Simulation summary

amorphous B₀.₅₃₆N₀.₄₆₄:H (31 at.% H, 2.405 g/cm3) | r2SCAN+rVV10 (remark: a learned potential made the glass; the glass is under strong stress) | pressure 12.5 GPa
amorphous C32Si29N26H13 at 2.337 g/cm³ | r2SCAN+rVV10 (remark: a learned potential made the glass) | pressure -3.7 GPa
amorphous Si₀.₇₃₈C₀.₂₆₂:H (39 at.% H, 2.186 g/cm3) | r2SCAN+rVV10 (remark: a learned potential made the glass; the alloy has partly unmixed) | pressure 6.3 GPa
amorphous Si45H28N27 at 1.981 g/cm³ | r2SCAN+rVV10 (remark: a learned potential made the glass) | pressure -1.6 GPa
amorphous SiC₀.₆₁₃ (2.430 g/cm3) | r2SCAN+rVV10 (remark: a learned potential made the glass) | pressure -6.7 GPa
amorphous Si₀.₃₅₈C₀.₄₂N₀.₂₂₂:H (19 at.% H, 2.584 g/cm3) | r2SCAN+rVV10 (remark: a learned potential made the glass) | pressure 0.5 GPa
amorphous B47N29Si24 at 2.443 g/cm³ | r2SCAN+rVV10 (remark: a learned potential made the glass) | pressure 0.4 GPa
amorphous Si₀.₂₉₁C₀.₇₀₉:H (14 at.% H, 2.290 g/cm3) | r2SCAN+rVV10 (remark: a learned potential made the glass) | pressure 0.5 GPa
amorphous Si:H (34 at.% H, 2.067 g/cm3) | r2SCAN+rVV10 (remark: a learned potential made the glass) | pressure 3.6 GPa
amorphous SiC₀.₈₁₈ (2.680 g/cm3) | r2SCAN+rVV10 (remark: a learned potential made the glass) | pressure -9.0 GPa
amorphous Si:H (24 at.% H, 2.329 g/cm3) | r2SCAN+rVV10 (remark: a learned potential made the glass) | pressure 6.2 GPa
amorphous SiB₂C₂.₂₆₃ (2.527 g/cm3) | r2SCAN+rVV10 (remark: a learned potential made the glass) | pressure -6.2 GPa
amorphous Si₀.₆₆₃C₀.₃₃₇:H (11 at.% H, 2.535 g/cm3) | r2SCAN+rVV10 (remark: a learned potential made the glass) | pressure -0.7 GPa
amorphous B₀.₃₈₅C₀.₆₁₅:H (9 at.% H, 2.450 g/cm3) | r2SCAN+rVV10 (remark: a learned potential made the glass) | pressure 3.6 GPa
amorphous Si₀.₁₅₂C₀.₆₇₄N₀.₁₇₄:H (8 at.% H, 2.370 g/cm3) | r2SCAN+rVV10 (remark: a learned potential made the glass) | pressure 0.2 GPa
amorphous Si₀.₃₂₁C₀.₆₇₉:H (16 at.% H, 2.452 g/cm3) | r2SCAN+rVV10 (remark: a learned potential made the glass) | pressure 2.4 GPa